First-principles data

Calculations on Ge2NbOF7 in Pc, #7 (gap: HSE06) with the Bethe-Salpeter equation (on r2SCAN's bands) yield a Bethe-Salpeter binding energy Eb of the first singlet exciton of 1.580 eV, an energy separation from S1 to the first bright excitonic state of 224 meV, a splitting between the lowest singlet and the first non-dark singlet of 224 meV, a total oscillator strength density of the lowest-lying bright exciton of 0.15 per nm³, an oscillator strength f of the lowest-energy bright exciton, maximized over light polarization of 0.5 per nm³ and a ΔEST of 241.8 meV.